Simulation summary

Zr₃GeO₈ [I4̄2m, #121], neutral oxygen vacancy defect (4-fold site), 24-atom simulation cell | DFT-PBEsol | maximum displacement of a host atom from its unrelaxed position: 0.306 Å
InGaAs2 [Cm], (010) surface, 4.1 Å film | r2SCAN+D3(BJ) (remark: doubtful: it includes the strain energy of another functional's geometry) | surface energy per unit area: 0.61 J m-2
PaPt3 [P63/mmc] | MACE-MPA-0 (machine-learned potential) | Hill-averaged shear modulus GH: 61.25 GPa | Young's modulus E in the Hill approximation: 167.8 GPa | C11: 326.2 GPa | C12: 198.7 GPa | C13: 153.1 GPa | C33: 285.4 GPa
L10 NiFe(1 0 1), 16.5 Å slab | DFT-PBE | density of states within about 0.2 eV of the Fermi energy: 0.776 states/eV per atom | spin polarization ratio near the Fermi energy: -55.84 % | largest local magnetic moment (spin contribution): 2.823 μ_B
CaCd2As2 [P-3m1], (11-20) surface, 6.7 Å film | DFT-PBE | VBM depth below vacuum: 4.40 eV
ordered GaP₀.₅As₀.₅(1 0 0) [P4̄m2, #115], 9.8 Å slab | HSE06@PBE | calculated smallest valence-to-conduction band gap at the same k-point: 2.086 eV [expt.: GaP0.5As0.5 (alloy, F-43m): smallest direct gap = 2.04 eV (polycrystal, 1e+17 carriers per cm³, 300 K, electroreflectance)]
PdAu₂Cu₅ [P4/mmm, #123], substitutional magnesium on the gold site (next to 8 Cu and 4 Pd), site fraction 1/8 | MACE-MPA-0 (machine-learned potential) | energy of substitution: -0.71 eV
ZrTi3Ge4Si4 [C222] | PET-OMat-S (machine-learned potential) | atomic volume: 15.8 Å3/atom
B1 MgO | DFT-PBEsol | unit-cell parameter a: 4.218 Å | D_calc: 3.567 g/cc | mean NN distance: 2.109 Å | min. internuclear distance: 2.109 Å [expt.: a = 4.21 Å (NaCl type, 273 K, regression of lattice parameter data, value at 0 C), density = 3.58 g/cm³ (periclase, 298 K)]
Ti₃CrCN₃ [Cm, #8] | DFT-PBEsol | density of states within about 0.2 eV of the Fermi energy: 0.272 states/eV per atom | spin polarization ratio near the Fermi energy: -53.46 % | largest local magnetic moment (spin contribution): 1.543 μ_B
ordered LiTa₀.₅Nb₀.₅O₃ [R3, #146], substitutional tungsten on the tantalum site, site fraction 1/4 | LAK | calculated widest band gap in the vicinity of the Fermi level: 3.162 eV | calculated gap between the highest occupied and lowest unoccupied levels: 0.000 eV
Sc₃Cd(0001) [P6₃/mmc, #194], 10.4 Å slab | WC (remark: doubtful: it includes the strain energy of another functional's geometry) | surface energy per unit area: 1.31 J m-2
ZrMo₂WTe₈ [Pm, #6] | rVV10 | E_form: -0.22 eV per atom
NaBeAs(112̄0) [P6₃/mmc, #194], 7.6 Å slab | DFT-r2SCAN | surface energy per unit area: 0.91 J m-2
rutile GeO₂(1 0 1) [P4₂/mnm, #136], 12.1 Å slab | DFT-r2SCAN | calculated smallest valence-to-conduction band gap at the same k-point: 2.489 eV [expt.: bulk GeO2 (rutile, P42/mnm): band gap = 4.68 eV]
Ga₅P₂N₂As [Cm, #8] | DFT-PBE | P–neighbour distance averaged over the 4 closest atoms: 2.358 Å | N–neighbour distance averaged over the 4 closest atoms: 2.054 Å